Computed values

r2SCAN predicts that orthorhombic Fe4CoMn3B4 in Amm2 has a mass per unit volume of 7.227 g/cm3, a ⟨dNN⟩ of 2.114 angstrom, a unit-cell edge length a of 7.264 angstrom, a lattice constant b of 4.270 angstrom, a cell parameter along the c axis of 7.265 angstrom and an avg. NN distance at the Mn site (15 neighbors) of 2.528 angstrom. r²SCAN+D3(BJ) predicts that TiPt2S6 in R-3 has a cell volume per atom of 19.2 Å^3/atom. MACE-MPA-0 (machine-learned potential) predicts that monoclinic Rb4CdZnSn2 in C2/m (remark: without LO-TO splitting) has a highest optical phonon frequency at Γ of 184 cm^-1. PBEsol gives tetragonal K2CdSiSe4 in I-42m a cell volume per atom of 31.6 Å^3/atom. r²SCAN+rVV10 gives β-PbO (+2% uniaxial strain along [010], other dimensions held) a ⟨dNN⟩ of 2.234 angstrom, a minimum distance from O to its nearest neighbors of 2.234 angstrom and a longest O bond length in the first coordination shell of 2.472 angstrom. PBEsol predicts that tetragonal Fe6SnSi in P4/mmm (+3.6% uniaxial strain along [110], other dimensions held) has a ⟨dNN⟩ of 2.483 angstrom, a minimum distance from Fe to its nearest neighbors of 2.443 angstrom and a longest Fe bond length in the first coordination shell of 3.023 angstrom. optPBE-vdW gives tetragonal ScAu4As2 in P4_2/mnm (on the lattice of ScCu4As2) an electronic density of states near the Fermi level (within about 0.4 eV) of 0.318 states/eV per atom. optB88-vdW gives MgCd4S4Te in R3m a calculated band gap Eg of 0.00 eV. vdW-DF-cx gives Cr2GaC MAX phase an electronic density of states near the Fermi level (within about 0.2 eV) of 0.833 states/eV per atom. PBEsol gives orthorhombic Rb2Cu2STe in Amm2 (+3% uniaxial strain along [010]) a cell volume per atom of 33.8 Å^3/atom. r²SCAN+D3(BJ) predicts that tetragonal CClAs in I4mm has a cell volume per atom of 33.6 Å^3/atom. MACE-MPA-0+D3(BJ) (machine-learned potential) gives monoclinic MgZnSnO4 in Cm a ΔEf of -2.07 eV per atom.